DFT results

magnesium molybdenum oxide (MgMo2O6) (No. 136), (110) surface / r²SCAN+rVV10 / workfunction: 5.1 eV
thulium hafnium nitride (TmHfN2) (No. 166), (10-14) surface / r2SCAN / workfunction: 1.7 eV
lanthanum platinum phosphide (LaPtP) (No. 187), (11-22) surface / r2SCAN / workfunction: 3.3 eV
Lu-Ag-Zn compound Lu3Ag2Zn2 (No. 139), (001) surface / r2SCAN / workfunction: 4.2 eV
scandium copper oxide (Sc6Cu2O) (No. 14), (10-3) surface / r²SCAN+rVV10 / workfunction: 3.7 eV
Hf-Ir-Zn compound HfIrZn (No. 63), (001) surface / r2SCAN / workfunction: 4.2 eV
Rh-Zn-Ga compound RhZn2Ga (No. 67), (001) surface / r²SCAN+rVV10 / workfunction: 4.5 eV
scandium hafnium zirconium germanide (Sc2Hf2ZrGe3) (No. 63), (110) surface / r2SCAN / workfunction: 4.3 eV
ZrMoN2 (P63/mmc), (10-13) surface / r2SCAN / workfunction: 3.2 eV
Tc-Co compound Tc3Co (No. 194), (30-31) surface, no spin / r2SCAN / workfunction: 4.8 eV
Pd-Au-In compound Pd2AuIn (No. 123), (212) surface / r2SCAN / workfunction: 4.6 eV
Ti8C2N5 (P41212), (001) surface / r2SCAN / workfunction: 3.1 eV
yttrium copper antimonide (YCuSb) (No. 194), (10-13) surface / r2SCAN / workfunction: 3.3 eV
Th-Pd-Sn compound ThPdSn (No. 216), (100) surface / r2SCAN / workfunction: 3.6 eV
hafnium silicide (Hf5Si3) (No. 193), (0001) surface / r2SCAN / workfunction: 3.4 eV
titanium tungsten carbide (TiW4C5) (No. 194), (10-10) surface / r2SCAN / workfunction: 4.9 eV
NiPt2 (P-3m1), (0001) surface / r2SCAN / workfunction: 5.2 eV
zirconium tungsten silicide (Zr2W3Si) (No. 194), (10-10) surface / r2SCAN / workfunction: 4.4 eV
Ta-Re compound TaRe (No. 221), (110) surface / r2SCAN / workfunction: 4.8 eV
Ta-Ir compound TaIr7 (No. 123), (112) surface / r2SCAN / workfunction: 5.3 eV
strontium tantalum nitride (SrTaN2) (No. 11), (001) surface / r²SCAN+rVV10 / workfunction: 2.8 eV
Os-Ir compound OsIr3 (No. 194), (10-10) surface / r2SCAN / workfunction: 5.5 eV
Mg-Cu-Be compound MgCu2Be3 (No. 191), (11-21) surface / r2SCAN / workfunction: 4.6 eV
LiMo3B8 (C2/m), (112) surface / r2SCAN / workfunction: 4.5 eV